Calculated properties

RPBE on rescaled r²SCAN geometries predicts that H bound to a monovacancy in Re (space group P63/mmc, hexagonal) (remark: not checked against measurements) has a log10 of the vacancies per host atom needed to trap half of the H (100 °C) of -5.5, a log10 of the vacancies per host atom needed to trap half of the H (400 °C) of -3.1 and a log10 of the vacancies per host atom needed to trap half of the H (800 °C) of -2.0.

PBEsol on rescaled r²SCAN geometries gives H bound to a monovacancy in Pt (space group Fm-3m, cubic) (remark: not checked against measurements; run without spin, though r2SCAN would give the crystal moments) a log10 of the vacancies per host atom needed to trap half of the H (100 °C) of -8.0, a log10 of the vacancies per host atom needed to trap half of the H (400 °C) of -4.4 and a log10 of the vacancies per host atom needed to trap half of the H (800 °C) of -2.7.